TaPd2 intermetallic [No. 71], Sn_Pd, 1 in 18
functional: HISS
N(E) within ~0.4 eV of EF: 0.395 states/eV per atom

yttrium tungsten nitride YWN3 [No. 15], (001) slab, 8.7 Å film
functional: DFT (r2SCAN)
ionization energy: 5.70 eV

Mg2Cu5Ga4 intermetallic [No. 69], V_Cu^{×} (site 3 of 3), 33-atom cell
functional: SOGGA
N(E) within ~0.4 eV of EF: 0.287 states/eV per atom

WPd2 intermetallic [No. 71]
functional: DFT (PBEsol)
lowest optical-branch frequency at the BZ center (negative for an imaginary mode): 121.9 cm-1

NbFeNi2 intermetallic [No. 139], (100) slab, 9.0 Å film
functional: PET-OMat-S (machine-learned potential)
surface energy σ: 2.31 J/m^2

stannite SnCdCu2Te4, As_Cd, 1 in 4
functional: DFT (r2SCAN)
unit cell dimension a: 6.278 Å
cell parameter along the c axis: 12.35 Å
mean dopant-site bond length (CN = 4): 2.832 Å
atomic volume change ΔΩ/Ω0: 0.542 %

Ga4AlSb5 [Cm], neutral Sb vacancy (site 1 of 5), 30-atom cell
functional: DFT-LDA
calculated HOMO-LUMO energy gap ΔEHL: 0.000 eV

vanadium cobalt germanide VCoGe [No. 62], (100) slab, 11.9 Å film
functional: PET-OMAD-S (machine-learned potential)
surface energy σ: 2.34 J/m^2

HfVS2Se2, neutral V vacancy in a sheet, 36-atom cell
functional: DFT (PBEsol)
remark: doubtful
work function φ: 5.69 eV

La2Ir4AlSn3 intermetallic [No. 115], Ge_Al, 1 in 4
functional: hybrid DFT (HSE06)
substitutional energy: 0.30 eV

ordered InP0.5As0.5 [No. 187], (11-20) slab, 9.7 Å film
functional: hybrid DFT (HSE06)
work function φ: 5.32 eV

HfSTe [P21/m]
functional: rev-vdW-DF2
atomic volume: 27.1 Å3/atom

Sn3GeSe4S4 [No. 1]
functional: B3PW91
remark: doubtful: it includes the strain energy of another functional's geometry
mixing energy relative to GeSeS and SnSeS in the Pc structure: -3.210 meV per atom

vanadium tungsten boride VWB4 [No. 47]
functional: DFT (r2SCAN)
N(E) within ~0.4 eV of EF: 0.448 states/eV per atom
mixing energy relative to VB2 and WB2 in the P6/mmm structure: -9.517 meV per atom

YV6Sn6 intermetallic [No. 191], Ga_Sn (6-fold site), 1 in 18
functional: vdW-DF2
N(E) within ~0.4 eV of EF: 0.688 states/eV per atom

Mo6CuPt intermetallic [No. 200]
functional: DFT (PBEsol)
remark: doubtful
N(E) within ~0.4 eV of EF: 0.911 states/eV per atom